DFT results

Crystal & Symmetry & Method & ΔH$_{f}$ [eV per atom] \\
\hline
LaNbO4 & P-4m2 & DFT (r2SCAN) & -3.12 \\
Au3Ag3Ga2 & P-6m2 & PET-OMat-S (machine-learned potential) & -0.07 \\
As$_{3}$B$_{2}$In$_{4}$Sb$_{3}$ & C2 & MACE-MPA-0 (machine-learned potential) & 0.08 \\
Ir3Ni3Cd8 & C2/m & DFT (PBE) & 0.14 \\